Calculated properties

When Fr2SbH (space group Cmcm) is calculated with r2SCAN+rVV10, the shear modulus G is 8 GPa and the E is 21 GPa.
We ran r²SCAN on the Lu-Sc-Ni compound Lu3Sc5Ni8 (space group Pm-3m, #221) and found that its crystal density is 7.75 g/cm3, its formation energy ΔEcp relative to the most competing phases is 23 meV/atom, its crystal binding energy relative to isolated atoms is 4.83 eV/atom and its Fermi-level density of states is 0.64 per eV per atom.